compound  symmetry  theory  result
YNbO4  P2/c  r2SCAN  elastic stiffness constant C$_{11}$ 323 GPa; elastic stiffness constant C$_{12}$ 99.0 GPa; elastic stiffness constant C$_{13}$ 125 GPa; elastic stiffness constant C$_{22}$ 215 GPa; elastic stiffness constant C$_{23}$ 103 GPa; elastic stiffness constant C$_{33}$ 300 GPa
monoclinic Ti$_2$Ta$_4$Al$_3$C$_3$  C2/c  r2SCAN  elastic stiffness constant C$_{44}$ 150 GPa; elastic stiffness constant C$_{55}$ 150 GPa; elastic stiffness constant C$_{66}$ 133 GPa; elastic stiffness constant C$_{15}$ 0.1 GPa; elastic stiffness constant C$_{25}$ -0.1 GPa; elastic stiffness constant C$_{35}$ 0.1 GPa